We ran r²SCAN+rVV10 on interstitial Li inside the layer in free-standing monolayer 2H-WSe2 (remark: the same atoms are lower as another defect; such values missed their lab check) and found that its E(0/-) - E_VBM is 1.32 eV, its E_CBM - E(0/-) is 0.39 eV, its (0/-1) transition level referenced to vacuum is -4.03 eV, its E(-/2-) - E_VBM is 2.19 eV, its E_CBM - E(-/2-) is -0.49 eV and its (-1/-2) transition level referenced to vacuum is -3.15 eV.
When Cl_C in 3C-carborundum (F-43m) is calculated with DD-RSH-CAM, the E(3+/2+) - E_VBM is 1.48 eV, the E_CBM - E(3+/2+) is 0.97 eV, the E(2+/+) - E_VBM is 1.81 eV and the E_CBM - E(2+/+) is 0.63 eV.
When La_Nb in ferroelectric lithium metaniobate (R3c) is calculated with r²SCAN with HSE06 band edges (remark: less sure for a partly filled d or f shell; the host's gap is unsure), the E(2+/2-) - E_VBM is 1.56 eV and the E_CBM - E(2+/2-) is 3.47 eV.
We ran r²SCAN+rVV10+SOC on freestanding monolayer 2H-WS2 under 2% biaxial tension with one S vacancy (remark: such values missed their lab check) and found that its E(0/-) - E_VBM is 1.50 eV, its E_CBM - E(0/-) is -0.07 eV and its (0/-1) transition level referenced to vacuum is -4.29 eV.